crystal	method	remark	base-10 logarithm of the forward reaction rate constant in s⁻¹ at 200 °C	base-10 logarithm of the forward reaction rate constant in s⁻¹ at 300 °C	base-10 logarithm of the forward reaction rate constant in s⁻¹ at 400 °C	common logarithm of the rate constant of the back reaction in s⁻¹ per site, at 300 °C and unit coverages
reaction Ti(N(CH3)2)(NH)* → Ti(N(CH3)2)N* + H* on N/Ti-terminated TiN(100)	harmonic transition-state theory on optB88-vdW//rev-vdW-DF2	the same calculation in rev-vdW-DF2 missed its lab check on barriers; the barrier may be too low, as DFT didn't follow the whole path	2.9	4.6	5.8	11.4